r²SCAN+rVV10 gives CdSb$_{2}$ [No. 98] a cell volume per atom of 31 Å3/atom.
HSE06 predicts that Nb$_{3}$LaO$_{6}$ [No. 8] has a Heyd–Scuseria–Ernzerhof (HSE06) energy gap E$_{g}$ of 2.17 eV.